First-principles data

With HSE06 ΔSCF on r²SCAN+rVV10 geometries, we obtain for a surface In atom (bonded to 5 O, and to Cl of the adsorbate; 1.3 Å below the adsorbate-free surface's top heavy atom) beside reacted TaCl5 (split into Cl4Ta (on In and O) and Cl (on In)) on In<sub>2</sub>O<sub>3</sub>(111) (bixbyite, clean surface) (θ = 0.56 nm⁻²) (remark: its lab check passed, but had no case like this; its calibration, in a metal, may not carry over; other products may be lower) an In 3d5/2 binding energy (referenced to the vacuum level of the adsorbate-free surface, calibrated to one measured line) of 449.92 eV.

Calculations on a surface In atom (bonded to 3 P, and to F of the adsorbate; 0.3 Å below the adsorbate-free surface's top heavy atom) beside reacted ClF3 (split into Cl (on In and P), 2 × F (on In) and F (on P)) on bare, unpassivated (110) InP (θ = 0.68 nm⁻²) with HSE06 ΔSCF on r²SCAN+rVV10 geometries (remark: its lab check passed, but had no case like this; its calibration, in a metal, may not carry over; other products may be lower) yield an In 3d5/2 binding energy (referenced to the vacuum level of the adsorbate-free surface, calibrated to one measured line) of 449.36 eV.

With HSE06 ΔSCF on r²SCAN+rVV10 geometries, we obtain for an In atom (bonded to 3 C, and to O of the surface) of intact adsorbed InMe3 on amorphous Si2N2O with 1.7 NH2, 3.4 OH and 3.4 NH per nm² (coverage 0.85 per nm²) (remark: its lab check passed, but had no case like this; one small patch, and a learned potential made the glass; the surface is metastable, as it has a lower form; its calibration, in a metal, may not carry over) an In 3d5/2 binding energy (referenced to the vacuum level of the adsorbate-free surface, calibrated to one measured line) of 448.85 eV.

With PBEsol ΔSCF on r²SCAN+rVV10 geometries, we obtain for an In atom (bonded to 3 Cl, and to 3 Ir of the surface) of intact adsorbed InCl3 on Ir(111), with a quarter layer of O in fcc hollows (2×2) (coverage 0.98 per nm²) (remark: its lab check passed, but had no case like this; partly dissociated, with a bond stretched by over 18%; its calibration, in a metal, may not carry over) an In 3d5/2 binding energy (referenced to the Fermi level, calibrated to one measured line) of 444.09 eV.

Calculations on a surface In atom (bonded to 3 As, and to N of the adsorbate; 0.4 Å below the adsorbate-free surface's top heavy atom) beside intact adsorbed SiMe2(NMe2)2 on bare, unpassivated (110) In<sub>0.5</sub>Ga<sub>0.5</sub>As (θ = 0.69 nm⁻²) with r²SCAN ΔSCF on r²SCAN+rVV10 geometries (remark: its lab check passed, but had no case like this; the alloy is an ordered stand-in; its calibration, in a metal, may not carry over) yield an In 3d5/2 binding energy (referenced to the vacuum level of the adsorbate-free surface, calibrated to one measured line) of 449.13 eV.